DFT results

We ran GGA-PBEsol on K2NaYI6 [R3, rhombohedral] and found that its volume is 42.1 Å³/atom.
We ran SOGGA on Sc2YAl2N5 [R3m, rhombohedral] ((0001) in-plane biaxial strain of +3%) and found that its volume is 11.1 Å³/atom.
We ran GGA-PBEsol on Mg3HgS4 [Cmmm, orthorhombic] and found that its volume is 18.3 Å³/atom.
When Hg3ZnSeSTe2 [Amm2, orthorhombic] is calculated with r²SCAN, the volume is 29.7 Å³/atom.
We ran HSE on LaPd2Pt2Ag [Imm2] and found that its volume is 18.4 Å³/atom.
We ran r²SCAN on CaZnPN [P4/nmm, tetragonal] and found that its volume is 15.6 Å³/atom.
We ran SevenNet-0 (machine-learned potential) on Nb2Co3NiSi4 [C222] and found that its volume is 13.0 Å³/atom.
We ran GGA-PBEsol on Ru7Al [P-6m2, hexagonal] and found that its volume is 13.4 Å³/atom.
When Pt8Ni2ZnHg [I4/mmm, tetragonal] is calculated with HISS, the volume is 14.8 Å³/atom.
When Na2ThBr5Cl [Cm, monoclinic] is calculated with r2SCAN+D3(BJ)-ATM, the volume is 32.6 Å³/atom.
When Ni3C [R-3c] is calculated with MS-B86bl, the volume is 9.6 Å³/atom.
When ilmenite-type ZnSnO3 [R-3] (-3% biaxial strain in the (0001) plane) is calculated with rigid-ion Morse (force field), the volume is 10.8 Å³/atom.
We ran WC on ScAuC2 [Amm2, orthorhombic] and found that its volume is 13.5 Å³/atom.
When Sn5Se7 [C2/m, monoclinic] is calculated with SOGGA11, the volume is 25.3 Å³/atom.
We ran HSE12s on Ti2Ta2Mo [P-1] and found that its volume is 17.1 Å³/atom.
We ran EAM (force field) on TaWMo4 [Cmmm, orthorhombic] ((010) in-plane biaxial strain of -2%) and found that its volume is 15.7 Å³/atom.